First-principles data

CH6LiN5O5 (No. 14) | r2SCAN+rVV10 shifted to the HSE06 gap | energy at which direct absorption first reaches 1 per micrometre 4.74 eV | theoretical absorption edge offset above Eg 0.03 eV | energy at which direct absorption first reaches 10 per micrometre 4.74 eV | α_dir(589 nm) 0.00 per μm | maximum theoretical PV efficiency for a 0.5-micrometer-thick absorber (direct absorption only) 0.0 %
C15H12N2O2 (No. 4) | r2SCAN+rVV10 | effective mass of electrons 14.00 m₀
GaIn3Ca3 (No. 12) | r²SCAN | density of electronic states at εF 0.42 per eV per atom
U2PaRb2S6 (No. 12) | r2SCAN+rVV10 | electron effective mass along [010] 0.61 m₀ | electron eff. mass (7° off the (100) normal) 0.73 m₀ | me* at 7° from c 1.4 m₀